First-principles data

r2SCAN meta-GGA gives WSi2 (I4/mmm, No. 139) (C11b structure, (110)[1-11] shear at a constant hydrostatic pressure of 8 GPa, other stress components relaxed, stress and strain relative to the hydrostatic state) a minimum eigenvalue of the acoustic tensor at 21% shear strain of 42.0 GPa.
r2SCAN with semicore states gives an O atom (bonded to 2 In and 2 Zn at 1.97 to 2.19 Å) in a-In–Ga–Zn–O with cation ratio In:Ga:Zn = 1:1:4 (quenched, defect-free, sample ID 2) (remark: such values missed their lab check; a learned potential made the glass) a ¹⁷O quadrupolar coupling constant C_Q of 1.81 MHz.
LAK on r2SCAN geometries predicts that a Zn atom (neighbours O at 1.82, 1.93 and 2.02 Å; nearest metal Zn at 2.54 Å; 3.91 Å from the defect) at an O vacancy holding one H (charge 0; as H on metal; the missing O was bonded to 3 In and 1 Ga; nearest metals Ga at 1.9 Å, In at 2.6 Å, In at 2.6 Å, In at 3.2 Å and Ga at 3.2 Å) in amorphous InGaZnO4 of low density (5.53 g/cm³) (remark: a learned potential made the glass; this form is never the stable one in HSE06) has a site-projected s spin magnetisation (PAW sphere) of 0.028 electrons, a p contribution to the atom's net spin in its projector augmented-wave (PAW) sphere of 0.055 electrons and a l = 2 spin population in the atom's PAW augmentation sphere of 0.023 electrons.
r2SCAN meta-GGA predicts that the 13 O atoms (those within 4 Å of the defect) at an O vacancy holding one H (charge +1; as H on metal; the missing O was bonded to 1 In, 1 Ga and 2 Zn; nearest metals Ga at 1.8 Å, Zn at 2.0 Å, In at 2.1 Å, Zn at 2.7 Å and Zn at 3.0 Å) in amorphous In-Ga-Zn oxide (In:Ga:Zn = 5:1:6) (remark: not checked against measurements; a learned potential made the glass; without the cell's charged background, about 0.2 eV higher per unit of positive charge) has an initial-state ⟨E_B(defect) − E_B(no defect)⟩ for the O 1s level of the same atoms of 0.19 eV.
rev-vdW-DF2 gives substitutional B at the Si site 4.2 Å below the Si-terminated (011) surface of MnP-type RhSi (crystal axes b, a, c in order of increasing length) (remark: this method missed its lab check on pure metals) an energy change on replacing one silicon atom with boron drawn from gaseous BH3 less 3/2 H2, the removed atom going to solid silicon of 0.79 eV.
transition-state theory on PBEsol gives a single Mo adatom on one layer of pseudomorphic Co on Cu(100) (remark: not checked against measurements; the adatom is metastable, as it's lower once it enters or rearranges the surface; the added element's arrangement is assumed; the prefactor is assumed, and may be tenfold off) an exchange rate per path with a surface atom at 25 °C of 8100 s⁻¹, an exchange rate per path with a surface atom at 100 °C of 390000 s⁻¹, an exchange rate per path with a surface atom at 250 °C of 3.3e+07 s⁻¹ and an exchange rate per path with a surface atom at 400 °C of 3.8e+08 s⁻¹.
transition-state theory with Eckart tunneling on PBE0-D3(BJ)//ωB97X-D3(BJ) predicts that the gas-phase ligand exchange AlF3 + SiH2Cl2 → AlHF2 + SiHCl2F (remark: not checked against measurements) has a log10 k at 100 °C (high-pressure limit, k in cm³ molecule⁻¹ s⁻¹) of -18.2, a log10 k at 200 °C (high-pressure limit, k in cm³ molecule⁻¹ s⁻¹) of -17.4, a log10 k at 300 °C (high-pressure limit, k in cm³ molecule⁻¹ s⁻¹) of -16.8 and a log10 k at 400 °C (high-pressure limit, k in cm³ molecule⁻¹ s⁻¹) of -16.4.
GGA-PBEsol predicts that hexagonal wurtzite Al0.67Sc0.33N having Zn on 6.25% of its cation sites and compensating vacancies on 2.08% of its N sites (σ = 0, single SQS configuration, Al29Sc16Zn3N47) has a static k value perpendicular to the c-axis at fixed strain of 10.27 and a static dielectric constant along c at fixed strain of 14.35.
HSE06-D3//r2SCAN+rVV10 predicts that ClF3 on an a-Si3N4 slab with 4.3 NH2 and 4.3 NH per nm² (coverage 0.86 per nm², reacted: split into FCl (unbound) and 2 × F (on Si), 2 Cl-F bonds opened) (remark: not checked against measurements; one small patch, and a learned potential made the glass; the surface is metastable, as it has a lower form; other products may be lower) has a reactive chemisorption energy, gas-phase reference (negative = exothermic) of -3.78 eV.
rev-vdW-DF2 predicts that CH3CCH2N(CH3)CH3 on the Al/Ni-terminated (110) surface of NiAl has a d_min(C–Ni), adsorbate C to surface Ni of 2.04 Å, a d_min(C–Al), adsorbate C to surface Al of 2.04 Å, a d_min(N–Al), adsorbate N to surface Al of 2.13 Å, a longest carbon-carbon bond length in the adsorbate of 1.53 Å and a longest C-N bond length in the adsorbate of 1.52 Å.
LAK on r2SCAN geometries gives an In atom (bonded to 6 O at 2.10 to 2.46 Å) in a-In–Ga–Zn–O with cation ratio In:Ga:Zn = 10:1:1 (quenched, defect-free, sample ID 1) (remark: such values missed their lab check, which had only other elements; a learned potential made the glass; the sign means little, as η is near 1) a ¹¹⁵In C_Q of 186 MHz.
optB88-vdW//r2SCAN+rVV10 predicts that the reaction Ru(tmm)(CO)3 → Ru(tmm)(CO)2* + CO (Ru(tmm)(CO)3 = tricarbonyl(trimethylenemethane)ruthenium) at a full inhibitor layer of (dimethylamino)trimethylsilane (bound by SiMe3(NMe2) + H* → SiC3H9* + C2H7N; 2.5 per nm²) on amorphous Si2N2O with 1.7 NH2, 3.4 OH and 3.4 NH per nm² (1.18 nm² cell) (remark: not checked against measurements; a spectator ligand has slipped on or left its metal; from a constrained structure, not a true saddle; its edge-sharing tetrahedra may be unusually reactive; one patch of a glass that a learned potential made; the slab has a lower form) has a transition-state energy relative to the separated reactants of 2.06 eV, a barrier height measured from the adsorbed state of 2.67 eV and a change in transition-state energy due to the inhibitor (inhibited − uninhibited, most favorable site on each) of 1.33 eV.
DD-r2SCAN + one-dimensional multiphonon theory with HSE06 coupling predicts that interstitial Ru in monoclinic HfO2 (P21/c) (net spin 1 μB at charge +1 and 0 μB at charge 0) (remark: other routes probably dominate; such values missed their lab check badly, and real capture can be far faster) has a direct multiphonon-emission cross section for conduction-band electron capture at 300 K, q = +1 of 2.7e-18 cm².
TASK on r2SCAN geometries predicts that crystalline InGaZnO4 (R3m) at a substitutional Mg doping level of 3.1×10²¹/cm³ (Zn-site fraction 25%) (non-SOC calculation, crystal with distinct Ga and Zn layers, ordered array of charge-neutral dopants, undoped lattice constants from r2SCAN) (remark: the same calculation in HSE06 missed its lab check) has a calculated change in E_g with doping (host-like valence edge to host-like conduction edge) of 0.288 eV.
optB88-vdW//rev-vdW-DF2 predicts that the reaction Si(CH3)(N(CH3)2)* → SiN(CH3)2* + CH3* on Mo(110) (remark: the same calculation in rev-vdW-DF2 missed its lab check) has an intrinsic activation energy of the surface step, from the adsorbed reactant of 1.02 eV.
r2SCAN-D4//PBE0-D3(BJ) predicts that the gas-phase reaction SbH2(OtBu) → SbH2(OH) + Me2C=CH2 (remark: not checked against measurements) has a ΔH‡ (298 K), one step of 205.4 kJ mol⁻¹.